DFT results

r²SCAN predicts that orthorhombic La4 N1 O3 [Cmmm] (remark: metallic, and in good metals electrons carry most of the heat) has a bulk over shear modulus of 1.97, a longitudinal sound speed of 5.50 km/s, a transverse sound speed of 3.02 km/s, a mean sound speed of 3.37 km/s, a Debye temperature of 387 K and a minimum lattice thermal conductivity of 0.96 W/(m K).